With transition-state theory on r2SCAN+rVV10 (no better than guessing on published processes), we obtain for the initial uptake of tetrakis(tert-butoxo)hafnium with no inhibitor on bare Cu(111) vs. AlN(0001) with every outermost Al atom capped, NH₂:NH₃ = 3:1 (precursor supplied at 10 Pa) (remark: this method missed its lab check on sticking probabilities; first steps on ideal surfaces, not a film's selectivity; the limits are for a further step that takes 1 s or no time; this approach missed its lab check on selectivity) a lower limit of log10 of the uptake-rate ratio Cu(111)/AlN at 350 °C of 7.3 and an upper limit of the log10 uptake-rate ratio Cu(111)/AlN at 350 °C of 11.0.